First-principles data

Compound & Case & Theory & Remark & Result \\
\hline
all-amorphous Al$_{2}$O$_{3}$-on-In$_{3}$GaZn$_{2}$O$_{8}$ stack & In vacancy with added 2 H (charge -1; 2.0 Å into the amorphous In3GaZn2O8 from the interface; nearest its centre are H at 1.2 Å, H at 1.3 Å and O at 1.9 Å) in a stack & PBEsol on HSE06 geometries & atoms' shifts narrowly missed their lab check; one small model of the interface & initial-state In 3d binding-energy shift caused by the defect (one atom 3.0 Å from the defect's centre) -0.24 eV; initial-state In 3d binding-energy shift caused by the defect (one atom 3.1 Å from the defect's centre) -0.41 eV; initial-state In 3d binding-energy shift caused by the defect (one atom 3.3 Å from the defect's centre) -0.03 eV; initial-state Al 2p binding-energy shift caused by the defect (one atom 3.4 Å from the defect's centre) -0.09 eV; initial-state In 3d binding-energy shift caused by the defect (one atom 3.5 Å from the defect's centre) -0.42 eV; initial-state Zn 2p binding-energy shift caused by the defect (one atom 3.5 Å from the defect's centre, the lower in value of 2 sorts there) -0.26 eV \\
a-Al$_{2}$O$_{3}$/bixbyite In$_{2}$O$_{3}$(001) & O vacancy with 2 N in place of 2 O beside it (charge +4; 0.9 Å into the amorphous Al2O3 from the interface; nearest its centre are N at 0.9 Å, N at 1.1 Å and In at 2.3 Å) in a stack & PBEsol on HSE06 geometries & atoms' shifts narrowly missed their lab check; one small model of the interface; includes a wider rearrangement of the stack; atoms move off their sites & initial-state In 3d binding-energy shift caused by the defect (one atom 2.3 Å from the defect's centre) 1.57 eV; initial-state O 1s binding-energy shift caused by the defect (one atom 2.8 Å from the defect's centre) 0.40 eV; initial-state O 1s binding-energy shift caused by the defect (one atom 3.0 Å from the defect's centre) 1.01 eV; initial-state O 1s binding-energy shift caused by the defect (one atom 3.2 Å from the defect's centre) 1.27 eV; initial-state O 1s binding-energy shift caused by the defect (one atom 3.3 Å from the defect's centre) -0.37 eV; initial-state In 3d binding-energy shift caused by the defect (one atom 3.4 Å from the defect's centre) 1.58 eV \\